Computed values

| compound | space group | case | method | hole mass (harmonic mean over directions) [m_e] |
|---|---|---|---|---|
| C12H12S4 | P2_1/c | under 2 GPa | rVV10 | 0.760 |